orthorhombic ScTiPt$_2$ (space group Pmma); r²SCAN; ΔE$_f$: -1.11 eV per atom
monoclinic KFeNbSe$_3$ (space group P2$_1$/m); r²SCAN; ΔE$_f$: -0.99 eV per atom
trigonal Y$_3$Sb$_2$P (space group P$\bar{3}$m1); r2SCAN+rVV10; ΔE$_f$: -1.53 eV per atom
monoclinic Y$_4$Rh (space group Pm); r²SCAN; ΔE$_f$: -0.39 eV per atom
tetragonal Ta$_3$NbFe$_2$ (space group P4/mmm); r²SCAN; ΔE$_f$: 0.01 eV per atom
rhombohedral CsRbGa$_2$Cl$_8$ (space group R$\bar{3}$); r2SCAN+rVV10; ΔE$_f$: -1.82 eV per atom
rhombohedral KAgAl$_2$Cl$_8$ (space group R$\bar{3}$); r2SCAN+rVV10; ΔE$_f$: -1.77 eV per atom
orthorhombic La$_3$RuAg$_2$ (space group Immm); r²SCAN; ΔE$_f$: -0.19 eV per atom
monoclinic Ni$_5$Cu$_7$ (space group C2/m); r²SCAN; ΔE$_f$: 0.05 eV per atom
Ti2Si (space group I4/mcm); r²SCAN; ΔE$_f$: -0.71 eV per atom
Ca4MgGa2 (space group R-3m); r²SCAN; ΔE$_f$: -0.32 eV per atom
monoclinic CsSO$_3$Cl (space group P2$_1$/c); r²SCAN; ΔE$_f$: -1.64 eV per atom
Ba2Pd6BAs (space group R-3m); r²SCAN; ΔE$_f$: -0.62 eV per atom
orthorhombic RaTa$_2$O$_6$ (space group Pbam); r²SCAN; ΔE$_f$: -3.24 eV per atom
monoclinic CaP$_4$ (space group P2$_1$/c); r²SCAN; ΔE$_f$: -0.60 eV per atom
orthorhombic Na$_2$SnGeSe$_4$ (space group Pmn2$_1$); r2SCAN+rVV10; ΔE$_f$: -0.74 eV per atom
Y4RhIn3 (space group P4/mmm); r²SCAN; ΔE$_f$: -0.68 eV per atom
MgPt6B3 (space group Cm); r²SCAN; ΔE$_f$: -0.41 eV per atom
tetragonal Hf$_5$Mn$_4$In (space group P4/mmm); r²SCAN; ΔE$_f$: -0.06 eV per atom
monoclinic Mg$_6$AuZn$_5$ (space group P2/m); r²SCAN; ΔE$_f$: -0.17 eV per atom
monoclinic Sc$_6$ZrIn$_3$ (space group P2$_1$/m); r²SCAN; ΔE$_f$: -0.34 eV per atom
monoclinic K$_2$HfSnS$_4$ (space group P2/m); r2SCAN+rVV10; ΔE$_f$: -1.41 eV per atom
monoclinic Am$_5$Tc$_2$O$_{12}$ (space group C2/m); r²SCAN; ΔE$_f$: -2.78 eV per atom
trigonal Li$_3$TbAs$_2$ (space group P$\bar{3}$m1); r²SCAN; ΔE$_f$: -1.16 eV per atom
monoclinic CuS$_2$Br (space group P2$_1$/c); r2SCAN+rVV10; ΔE$_f$: -0.25 eV per atom
cubic K$_2$NaIrO$_6$ (space group Fm$\bar{3}$m); r²SCAN; ΔE$_f$: -1.12 eV per atom
monoclinic C$_{11}$H$_{11}$N$_3$O (space group P2$_1$); r2SCAN+rVV10; ΔE$_f$: -0.10 eV per atom
Pd6Ga2As (space group P-62m); r²SCAN; ΔE$_f$: -0.56 eV per atom
tetragonal Sr$_5$ZnGa$_4$ (space group P4/mmm); r²SCAN; ΔE$_f$: -0.35 eV per atom
monoclinic Sr$_2$HfZrAs$_4$ (space group P2/m); r²SCAN; ΔE$_f$: -1.35 eV per atom
tetragonal Zr$_3$Ir$_2$Zn (space group P4/mmm); r²SCAN; ΔE$_f$: -0.70 eV per atom
tetragonal CoZn$_4$ (space group I4/mmm); r²SCAN; ΔE$_f$: 0.02 eV per atom